## Zr3Ti3Ir2 in R32
PBEsol results
remark: doubtful: the cell and its end members may not have kept one structure
energy of mixing ΔE_mix (reference states: Ti3Ir and Zr3Ir, both in space group Pm-3n): 36.96 meV atom⁻¹